Computed values

At the LDA level, niobium-site lutetium (6-fold site) in tetragonal niobium boride (Nb3B2) (P4/mbm, no. 127) (x_Lu = 16.7%) shows a density of states within about 0.4 eV of the Fermi level of 0.501 states/eV per atom.
At the HSE06 level, TaMoC2 (P2) shows a volume of 10.7 Å³/atom.
At the vdW-DF2 level, aluminum-site tin in orthorhombic scandium indium aluminum nitride (Sc3InAl2N6) (Pmmm, no. 47) (1 out of 8) shows a calculated widest gap near the Fermi level of 0.908 eV and a calculated gap between filled and empty levels of 0.000 eV.
According to HISS, the (001) surface of FePt2 (I41/amd) (5.7 Å film) (remark: doubtful) has a spin polarisation near the Fermi level of -43.74 %.
According to BEEF-vdW, Sc substituting for Sn in ilmenite CdSnO3 (R-3) (1 in 8) has a net spin moment of the cell of 0.999 μB and a largest spin moment on one atom of 0.096 μB.
At the HISS level, silicon-site rhodium in epsilon-FeSi-type NiSi (1 out of 16) shows a density of states within about 0.4 eV of the Fermi level of 0.200 states/eV per atom.
According to rSCAN, tantalum-site ruthenium (site 1 of 2) in β-BiTaO4 (1 out of 4) (remark: doubtful: differences from other cells or methods may come from unequal k-meshes, smearings or other settings) has a largest spin moment on one atom of 1.935 μB.
According to HSE06, selenium-site arsenic (site 2 of 3) in a sheet of PtSSe (1 out of 9) (remark: doubtful) has a work function of 5.82 eV.
According to SevenNet-l3i5 (machine-learned potential), Ru substituting for Ir in TiIr2Al8 (Immm) (1 in 6) has a substitution energy of 0.72 eV.
According to PBEsol, a thin film exposing the (110) face of iron phosphide (FeP4) (about 9 Å thick, with arsenic in place of the outermost phosphorus) has a mean distance to the nearest neighbour of 2.188 Å, a height between the outermost atoms of 8.243 Å and a distance from a replaced site to the nearest atom of the rest of the film of 2.269 Å.
At the r²SCAN+SOC level, Ni5Sn7 (I4mm) shows a density of states within about 0.4 eV of the Fermi level of 0.414 states/eV per atom.
According to LDA, tetragonal Sc3As2Te (I4/mmm, no. 139) has a density of states within about 0.4 eV of the Fermi level of 0.376 states/eV per atom.